{"compound": "InGaAlN₃", "space_group": "P3m1", "method": "PET-OMAD-S (machine-learned potential)", "compression modulus [GPa]": 163}
{"compound": "cubic double perovskite Ba₂CaOsO₆", "system": "(110) face, film 11.9 angstroms in thickness", "method": "GGA-PBE", "average nearest-neighbour interatomic distance [Å]": 2.137, "separation of the film's two opposite outermost atomic planes [Å]": 11.26, "minimum distance between any two atoms [Å]": 1.806}
{"compound": "zircon-type YAsO4", "space_group": "I41/amd", "method": "DFT-LDA", "C44 [GPa]": 60.68, "VRH Poisson's ratio": 0.330, "longitudinal wave velocity of the polycrystalline aggregate [km/s]": 6.732, "S-wave velocity of the polycrystalline material [km/s]": 3.394, "Debye temperature derived from elastic moduli [K]": 484.5}
{"compound": "B2 CoAl", "space_group": "Pm-3m", "system": "(110) surface, 12.0 Å film", "method": "r²SCAN", "work function φ [eV]": 4.93}
{"compound": "TiZnTe₄", "space_group": "P2/m", "system": "(100) face, film 5.9 angstroms in thickness", "method": "GGA-PBEsol", "DOS within ~0.2 eV of EF [states/eV per atom]": 0.357}
{"compound": "ordered ZnS₀.₅Se₀.₅", "space_group": "R3m", "system": "neutral vacant Zn site (next to 3 S and 1 Se), supercell of 28 atoms", "method": "r²SCAN", "remark": "doubtful: the moment doesn't fit the electron count, so bands are partly filled on this k-mesh", "net spin magnetisation per cell [Bohr magnetons]": 0.591, "largest local spin magnetic moment μ_spin [Bohr magnetons]": 0.098}
{"compound": "NaHg2", "system": "(10-10) film, about 14 Å thick, with Ag for the outermost Hg", "method": "GGA-PBE", "average nearest-neighbour interatomic distance [Å]": 3.009, "thickness excluding van der Waals radii [Å]": 11.48, "substituent–host nearest-neighbor distance in the film [Å]": 2.803}
{"compound": "Ge7Si5", "space_group": "Cm", "system": "neutral Si vacancy (site 1 of 5), 36-atom cell, Si-rich", "method": "DFT-LDA", "remark": "doubtful: it includes the strain energy of another functional's geometry", "formation enthalpy [eV]": 3.14}
{"compound": "hexagonal GdH₃O₃", "system": "neutral vacant O site, 28-atom supercell, elemental reference states", "method": "SevenNet-0 (machine-learned potential)", "formation enthalpy [eV]": 4.01}
{"compound": "ordered Al₀.₂₅In₀.₇₅Sb", "space_group": "P4̄3m", "method": "GGA-PBE", "excess enthalpy over a mechanical mixture of F4̄3m InSb and F4̄3m AlSb [meV/atom]": 8.329}
{"compound": "ordered Ba₀.₅Sr₀.₂₅Ca₀.₂₅ZrO₃", "space_group": "I4/mmm", "method": "GGA-PBEsol", "calculated band gap [eV]": 3.06}
{"compound": "Mn₂V₂O₇ (manganese(II) pyrovanadate)", "space_group": "C2/m", "method": "GGA-PBEsol", "ΔEf [eV per atom]": -2.09}
{"compound": "TiWMoNi", "space_group": "F4̄3m", "system": "(110) face, film 4.4 angstroms in thickness", "method": "GGA-PBE", "surface energy [J/m2]": 2.24}
{"compound": "Al₂GeSiO₇", "space_group": "Cm", "method": "PBE0@PBE", "calculated band gap [eV]": 6.47}
{"compound": "ZrWN₂O₂", "space_group": "Pc", "method": "GGA-PBE", "minimum distance between any two atoms [Å]": 1.920}
{"compound": "MgLiBi", "space_group": "F4̄3m", "system": "(110) face, film 9.2 angstroms in thickness", "method": "PBE+D3(BJ)", "remark": "doubtful: the cells may differ in a second way, such as a distortion that only some of them made, so their differences needn't come from the stated change", "EA [eV]": 3.27}